DFT results

Crystal & Space group & Case & Theory & Remark & Result \\
\hline
LaMnFeSn2 & I-4m2 & - & DFT (r2SCAN) & not the ground state & density 7.020 g/cm³; mean distance to the nearest neighbour 2.832 Å; lattice constant a 4.400 Å; lattice constant c 11.90 Å; mean distance from the Sn site to its 4 nearest neighbours 2.682 Å \\
Li6NBr3 & P-3m1 & - & hybrid DFT (HSE06) & - & density 3.032 g/cm³; mean distance to the nearest neighbour 2.341 Å; lattice constant a 3.763 Å; lattice constant c 13.19 Å; mean distance from the Br site to its 6 nearest neighbours 2.680 Å \\
ZrSnPt6 & Fm-3m & - & DFT (r2SCAN) & - & density 17.54 g/cm³; mean distance to the nearest neighbour 2.848 Å; lattice constant a 8.056 Å; mean distance from Zr to its 12 nearest neighbours 2.848 Å; mean distance from Sn to its 12 nearest neighbours 2.848 Å \\
VPdGe & P-62m & - & DFT (r2SCAN) & not the ground state & density 8.376 g/cm³; mean distance to the nearest neighbour 2.537 Å; lattice constant a 6.407 Å; lattice constant c 3.848 Å; mean distance from the V site to its 11 nearest neighbours 2.856 Å \\
ordered Cs0.5Rb0.5CN & Pmm2 & - & hybrid DFT (HSE06) & - & density 2.526 g/cm³; mean distance to the nearest neighbour 1.822 Å; mean distance from Rb to its 8 nearest neighbours 3.330 Å; mean distance from Cs to its 8 nearest neighbours 3.329 Å \\
FrLiHgTeSe & C2221 & - & DFT (r2SCAN) & - & density 6.485 g/cm³; mean distance to the nearest neighbour 2.964 Å; lattice constant a 6.490 Å; lattice constant b 15.57 Å; lattice constant c 6.457 Å; mean distance from Se to its 4 nearest neighbours 2.696 Å \\
Mg2Mn3O8 & P63mc & - & DFT (r2SCAN) & doubtful: the cells may differ in a second way, such as a distortion that only some of them made, so their differences needn't come from the stated change & density 4.300 g/cm³; mean distance to the nearest neighbour 1.902 Å; lattice constant a 5.731 Å; lattice constant c 9.270 Å; mean distance from the Mn site to its 6 nearest neighbours 1.904 Å \\
La2PtS & R-3m & - & DFT (r2SCAN) & - & density 7.706 g/cm³; mean distance to the nearest neighbour 2.989 Å; lattice constant a 4.153 Å; lattice constant c 21.86 Å; mean distance from the S site to its 6 nearest neighbours 3.057 Å \\
B20 RuGe & P213 & -2% axial strain in the [001] direction & DFT (r2SCAN) & - & density 10.14 g/cm³; mean distance to the nearest neighbour 2.447 Å; shortest distance from Ge to its first shell of neighbours 2.447 Å; longest distance from Ge to its first shell of neighbours 3.046 Å; mean transverse strain 0.753 % \\
Sn2SiS3Se3 & P3m1 & - & r²SCAN+D3(BJ) & - & density 4.788 g/cm³; mean distance to the nearest neighbour 2.548 Å; lattice constant a 3.621 Å; lattice constant c 18.28 Å; mean distance from the Si site to its 6 nearest neighbours 2.467 Å \\
CaPtBr6 & R-3 & - & DFT (r2SCAN) & - & density 5.074 g/cm³; mean distance to the nearest neighbour 2.548 Å; lattice constant a 6.630 Å; lattice constant c 18.43 Å; mean distance from the Ca site to its 6 nearest neighbours 2.949 Å \\
RhPtAl2 & Cmmm & - & DFT (r2SCAN) & - & density 10.57 g/cm³; mean distance to the nearest neighbour 2.628 Å; lattice constant a 5.746 Å; lattice constant b 6.583 Å; lattice constant c 2.922 Å; mean distance from the Rh site to its 12 nearest neighbours 2.718 Å \\